Calculated properties

Calculations on SnRhZrNa in F-43m with MACE-MPA-0 (machine-learned potential) yield a volume per atom of 18.2 Å^3/atom.

With DFT-PBEsol, we obtain for Ta2V3Mo in R-3m a volume per atom of 15.1 Å^3/atom.

Calculations on InGa3PSbAs2 in Pmm2 with r2SCAN+D3(BJ) yield a volume per atom of 24.6 Å^3/atom.

Calculations on Pt$_5$Fe$_4$ in I4/mmm with DFT-PBEsol yield a volume per atom of 13.7 Å^3/atom.